Simulation summary

According to GGA-PBEsol, the band of the C-C stretch of CH2 bonded to two C (mixed with the rock of CH2 bonded to two C; the 2nd highest in wavenumber of 4 such; one mode per cell) at the reacting site after the step O-H* + Ir(EtCp)(cod) → O-Ir(cod)* + EtCpH (cod = 1,5-cyclooctadiene) on α-cristobalite SiO2(101) with a single-silanol density of 4.9 nm⁻² (in-plane cell area of 1.6 nm²) (remark: not checked against measurements; another conformer than in r2SCAN+rVV10; the product may have lower forms) has an IR band intensity per simulation cell (electric field along the surface normal) of 16 km/mol.